the aqueous oxidation of the Si-Si bond of Si(OH)3-SiH3 (a cluster model of silicon) by HOCl, 3 further explicit waters, etchant at 1 mol/L, one-step oxidation; ωB97M-V/SMD//B3LYP-D4 (remark: this method missed its lab check); gas-phase electronic part of the Gibbs energy barrier at 25 °C 20.2 kJ/mol; continuum solvation part of the Gibbs energy barrier at 25 °C 0.6 kJ/mol; zero-point part of the Gibbs energy barrier at 25 °C 0.2 kJ/mol; thermal enthalpy part of the Gibbs energy barrier at 25 °C -2.3 kJ/mol; entropic (-TΔS) part of the Gibbs energy barrier at 25 °C 56.8 kJ/mol